## KNaSn2O2F6 (Pnma)
HSE results
net moment: 0.00 μB/atom

## Hf2Ta3CuC4N2 (R-3m)
r²SCAN results
volume: 12.0 Å³/atom

## AgTaMoS<sub>4</sub> (#63)
r2SCAN+rVV10 results
shear modulus: 33 GPa
Young's modulus: 88 GPa

## SrAcAlTiO6 (P42/mmc)
r²SCAN results
energy of formation: -3.54 eV/atom

## ScIrO<sub>4</sub> (#14), (100)-oriented surface
HSE06, as a correction to r2SCAN+rVV10 results
ionisation energy by HSE06: 6.13 eV
electron affinity by HSE06 at the most stable face: 4.91 eV

## HfBaSi₃O₉ (P6̄c2, hexagonal)
r²SCAN results
density: 4.54 g/cm³
energy above competing phases: -19 meV/atom
cohesive energy: 6.73 eV/atom

## NiV<sub>2</sub>MoO<sub>9</sub> (#12), (001)-oriented surface
HSE06, as a correction to r2SCAN+rVV10 results
ionisation energy by HSE06: 9.62 eV

## MnAuSe<sub>2</sub> (#194), (10-11)-oriented surface
r²SCAN results
work function: 5.03 eV

## RbCaVO<sub>4</sub> (#11)
r²SCAN results
volume: 17.5 Å³/atom

## MnHf2N4 (P63/mmc)
r²SCAN results
calculated band gap: 0.00 eV

## Mg9Ni6Ga4O21 (P-1)
r2SCAN+U results
volume: 9.6 Å³/atom

## Gd3Cu5 (Cmcm)
r²SCAN results
remark: the magnetic order is undecided
net moment: 0.00 μB/atom

## CsSc21Te32 (C2/m)
HSE results
calculated band gap: 0.81 eV

## Y<sub>2</sub>Ni<sub>2</sub>O<sub>7</sub> (#227)
r²SCAN results
density: 5.73 g/cm³
energy above competing phases: 16 meV/atom
cohesive energy: 5.68 eV/atom

## Ni4Al7Se2 (R-3m)
r²SCAN results
energy of formation: -0.62 eV/atom

## SrZrRu3Sn2 (P4/nmm)
r2SCAN+rVV10 results
density: 8.43 g/cm³
energy above competing phases: 132 meV/atom
cohesive energy: 5.48 eV/atom
states at Fermi level: 0.46 per eV per atom

## Ta<sub>2</sub>NiRh<sub>2</sub>Ir<sub>3</sub> (#115)
r²SCAN results
net moment: 0.00 μB/atom

## CsTi<sub>9</sub>B<sub>12</sub>Sb<sub>6</sub> (#162)
r²SCAN results
shear modulus: 35 GPa
Young's modulus: 90 GPa

## ordered Sn<sub>0.25</sub>Ge<sub>0.75</sub>Se<sub>2</sub>O<sub>6</sub> (#148), As atom occupying a Se lattice site
derived from HSE06, and from the study of a defect (r2SCAN+rVV10, against HSE06's band edges, with one trapped carrier's self-interaction removed) results
distance of the dopant's acceptor level from the nearer band edge: 2.52 eV

## ZrNiGe (Pnma), (100) surface, no spin
r²SCAN results
surface energy: 2.28 J/m2

## GdMg<sub>3</sub>Be(BF<sub>4</sub>)<sub>7</sub>F<sub>4</sub> (#1)
r2SCAN+rVV10 results
bulk modulus: 34 GPa

## Mg<sub>7</sub>Ni<sub>4</sub>V<sub>4</sub>O<sub>17</sub> (#1)
HSE results
calculated least direct gap: 2.85 eV
density: 4.68 g/cm³
energy above competing phases: 81 meV/atom

## KSrZnSiC<sub>6</sub> (#187)
r²SCAN results
volume: 15.8 Å³/atom

## ordered NbSe<sub>1.5</sub>S<sub>1.5</sub> (#2)
r²SCAN results
shear modulus: 18 GPa
Young's modulus: 45 GPa